{"formula": "ordered Ge₀.₅Si₀.₅O₂(100) surface", "sg": "Cmmm", "case": "15.3 Å slab", "xc": "RPBE", "valence band maximum below the vacuum level [eV]": 7.82}
{"formula": "CsCl-type RuTi(110) surface", "case": "6.5 Å slab", "xc": "PBE", "electronic density of states near the Fermi level (within about 0.2 eV) [states/eV per atom]": 0.766}
{"formula": "lithium gallium telluride", "sg": "R3m", "case": "Hg_Li defect, Hg doping level: 14.3%", "xc": "PBE", "calculated energy gap between occupied and unoccupied states [eV]": 0.000}
{"formula": "Co3 Fe1 Ti4", "sg": "Im-3m", "xc": "r2SCAN", "remark": "doubtful: it includes the strain energy of another functional's geometry", "heat of formation [eV atom⁻¹]": -0.39}
{"formula": "Hf2ZrSe5Te", "sg": "P3m1", "case": "Bi substituting for Te, 1 in 4", "xc": "SevenNet-0 (machine-learned potential)", "remark": "doubtful: it includes the strain energy of another functional's geometry", "substitution energy E_sub [eV]": 1.59}
{"formula": "SnGe3O8", "sg": "Cmmm", "case": "neutral H interstitial, 24-atom cell, from the pure elements", "xc": "MACE-MPA-0 (machine-learned potential)", "formation enthalpy [eV]": 0.33}
{"formula": "ordered Sn₀.₅Ge₀.₅Se", "sg": "P2₁/m", "case": "two-dimensional crystal, 1 monolayer", "xc": "LDA", "calculated Eg^dir [eV]": 1.111}
{"formula": "sodium magnesium fluoride(001) surface", "sg": "Pnma", "case": "10.7 Å slab", "xc": "PBEsol+D3(BJ)", "valence band maximum below the vacuum level [eV]": 7.99}